{"compound": "KCu3S2", "space_group": "P-3m1", "method": "r2SCAN", "calculated density [g/cc]": 3.49, "E_hull (compound itself excluded from the hull) [meV atom⁻¹]": -14, "cohesive energy Ec [eV atom⁻¹]": 3.67, "experiment": "KCu3S2 (CsAg3S2 type, C2/m): density = 4.46 g/cm³ (X-ray density, X-ray diffraction)"}
{"compound": "rhombohedral RbTlNi₃S₄", "space_group": "R3m", "method": "r2SCAN+rVV10", "calculated density [g/cc]": 4.93, "E_hull (compound itself excluded from the hull) [meV atom⁻¹]": 11, "cohesive energy Ec [eV atom⁻¹]": 4.03}
{"compound": "orthorhombic NiPd₃O₆", "space_group": "Immm", "method": "r2SCAN+U", "calculated density [g/cc]": 7.27, "electronic density of states at the Fermi level N(EF) [per eV per atom]": 0.156}
{"compound": "LiCu3HfTe4", "space_group": "P-43m", "method": "r2SCAN+rVV10", "calculated density [g/cc]": 6.43, "E_hull (compound itself excluded from the hull) [meV atom⁻¹]": 56, "cohesive energy Ec [eV atom⁻¹]": 3.93}
{"compound": "monoclinic Fe₃O₄F", "space_group": "Cc", "method": "r2SCAN", "calculated density [g/cc]": 5.04, "E_hull (compound itself excluded from the hull) [meV atom⁻¹]": 63, "cohesive energy Ec [eV atom⁻¹]": 5.06}
{"compound": "hexagonal Rb₂TaSbO₆", "space_group": "P-6m2", "method": "r2SCAN", "calculated density [g/cc]": 6.42, "E_hull (compound itself excluded from the hull) [meV atom⁻¹]": 72, "cohesive energy Ec [eV atom⁻¹]": 5.13}
{"compound": "tetragonal ordered MgIn₂.₅Ga₀.₅", "space_group": "P4/mmm", "method": "PBE", "calculated density [g/cc]": 5.84, "E_hull (compound itself excluded from the hull) [meV atom⁻¹]": 8, "cohesive energy Ec [eV atom⁻¹]": 2.20, "electronic density of states at the Fermi level N(EF) [per eV per atom]": 0.42}
{"compound": "Ba5(BO3)3Br", "space_group": "C2221", "method": "r2SCAN", "calculated density [g/cc]": 4.96, "E_hull (compound itself excluded from the hull) [meV atom⁻¹]": -3, "cohesive energy Ec [eV atom⁻¹]": 6.10}
{"compound": "orthorhombic silver tantalate", "method": "r2SCAN", "calculated density [g/cc]": 9.23, "E_hull (compound itself excluded from the hull) [meV atom⁻¹]": 0, "cohesive energy Ec [eV atom⁻¹]": 6.10, "experiment": "AgTaO3 (perovskite type): density = 9.244 g/cm³ (X-ray cell volume)"}
{"compound": "ZnFe5O8", "space_group": "P2221", "method": "r2SCAN+U", "calculated density [g/cc]": 5.25, "E_hull (compound itself excluded from the hull) [meV atom⁻¹]": 5}
{"compound": "monoclinic Y₃Sc₅O₁₂", "space_group": "Pm", "method": "r2SCAN", "calculated density [g/cc]": 4.73, "E_hull (compound itself excluded from the hull) [meV atom⁻¹]": 45, "cohesive energy Ec [eV atom⁻¹]": 7.15}
{"compound": "orthorhombic Ta₂VCoB₄", "space_group": "Amm2", "method": "r2SCAN", "calculated density [g/cc]": 10.70, "E_hull (compound itself excluded from the hull) [meV atom⁻¹]": 115, "cohesive energy Ec [eV atom⁻¹]": 6.90, "electronic density of states at the Fermi level N(EF) [per eV per atom]": 0.26}